DFT (r2SCAN) gives Sc$_2$TcO$_5$ in C2/c (remark: not an altermagnet) a degree of spin polarisation of a current flowing in the best direction of 0.00 %, a maximum altermagnetic spin splitting of 0.00 eV and a mean altermagnetic band splitting of 0.000 eV.
r2SCAN+rVV10 gives AuAl2TiS5 in Pm a maximum local moment m$_{max}$ of 0.76 μ_B, a spontaneous magnetization of 0.00 T, an unsigned degree of spin polarisation at E$_F$ of 0.00 % and a min(E$_{non}$-FM) − E$_{FM}$ of -7 meV per magnetic atom.
derived from AFQMC on cohesion (with the RPA's size correction) gives ilmenite AgSbO$_3$ a correlation energy contribution to cohesion of 2.17 eV/atom.
r2SCAN+rVV10 predicts that Zn$_4$SnO$_5$ in Pmn2$_1$ has a heat of formation of -1.59 eV/atom.
r2SCAN+U gives double perovskite Ca$_2$FeOsO$_6$ a mean atomic volume of 11.4 A^3/atom.
DFT (r2SCAN) predicts that SrFe$_2$S$_4$ in I422 has a shear modulus of 23 GPa and an E of 57 GPa.
hybrid DFT (HSE06) predicts that NaOsSiO5 in C2/c has a calculated bandgap of 2.33 eV.
DFT (r2SCAN) gives Zr$_6$Ta$_2$WTc$_7$C$_8$ in Pmm2 a ρ of 9.79 g cm⁻³, an energy relative to competing phases of 41 meV atom⁻¹, a cohesive energy (E$_{coh}$) of 7.38 eV/atom and a total density of states (TDOS) at E$_F$ of 0.26 per eV per atom.
the relaxation of a second structure type (r2SCAN) gives NaCaSb in P4/nmm a calculated Kohn–Sham gap change on transformation to the half-Heusler phase of 0.53 eV and a ΔV/V$_{initial}$ (initial phase → half-Heusler) of 13.5 %.
DFT (r2SCAN) gives Ga2MoO5 in P2/c a heat of formation of -1.93 eV/atom.
RPBE gives Ba$_2$CaRuSb$_3$ in P2$_1$/m (compare: mixture) a DFT-RPBE band gap energy E$_g$ of 0.00 eV.
r2SCAN+rVV10 predicts that Ti$_2$SeS$_2$ in P-1 has a ρ of 4.38 g cm⁻³, an energy relative to competing phases of -5 meV atom⁻¹, a cohesive energy (E$_{coh}$) of 5.32 eV/atom and a total density of states (TDOS) at E$_F$ of 0.49 per eV per atom.